First-principles data

Calculations on a Ti atom (in Cl3Ti; bonded to 3 Cl, and to 3 Au of the surface) of the adsorbed product of the step TiCl4 → TiCl3* + Cl* on clean Au(111) (surface concentration Γ = 0.86 nm⁻²) with r2SCAN+rVV10 (remark: the real surface's full reconstruction is left out; the product may have lower forms) yield a shortest Ti–Cl bond length of 2.19 angstrom, a longest Ti–Cl bond length of 2.20 angstrom, a shortest Ti–Au_surf bond distance of 2.75 angstrom, a longest Ti–Au bond length to the surface of 2.89 angstrom and a z − z(top heavy atom of the adsorbate-free surface) of 2.3 angstrom.